Calculated properties

formula	space group	case	theory	result
ordered Ca2LaAl0.5In0.5O	I4/mmm, #139	-	vdW-DF-C09	density of states within about 0.2 eV of the Fermi level 0.265 states/eV per atom
WGa2	R-3m	-	DFT (r2SCAN)	density of states within about 0.2 eV of the Fermi level 0.588 states/eV per atom
Sc2ZrN2	R-3m, #166	-	DFT (LDA)	density of states within about 0.2 eV of the Fermi level 0.473 states/eV per atom
Ag3CuAl4	P4/mmm, #123	-	AM05	density of states within about 0.2 eV of the Fermi level 0.356 states/eV per atom
NbPd2	I4/mmm, #139	-	rMS-RPBEl	density of states within about 0.2 eV of the Fermi level 0.603 states/eV per atom; mean Fermi velocity 3.646 10⁵ m/s
Ru3Ga	I4/mmm, #139	-	LAK	density of states within about 0.2 eV of the Fermi level 1.067 states/eV per atom; mean Fermi velocity 3.819 10⁵ m/s
Ru2CuAl3	Cmmm	-	HISS+SOC	density of states within about 0.2 eV of the Fermi level 0.192 states/eV per atom
NiAlAs	F-43m, #216	-	DFT (r2SCAN)	density of states within about 0.2 eV of the Fermi level 0.207 states/eV per atom; mean Fermi velocity 5.729 10⁵ m/s
TiNbCoAl5	P4/mmm, #123	-	HISS	density of states within about 0.2 eV of the Fermi level 0.390 states/eV per atom
MgTi2C	R3m, #160	-	DFT (PBEsol)	density of states within about 0.2 eV of the Fermi level 0.693 states/eV per atom; mean Fermi velocity 2.698 10⁵ m/s; shear modulus (Hill average) 35.61 GPa; Young's modulus (Hill average) 95.64 GPa; elastic constant C11 229.5 GPa; elastic constant C12 77.71 GPa
Ge6SiC	R3m, #160	uniaxially strained by -1% along [0001]	HISS	density of states within about 0.2 eV of the Fermi level 0.038 states/eV per atom; energy relative to the unstrained cell 1.278 meV/atom; uniaxial stress, positive in tension -2.165 GPa
MgVSi	P4/nmm, #129	under 4 GPa	DFT (r2SCAN)	density of states within about 0.2 eV of the Fermi level 0.498 states/eV per atom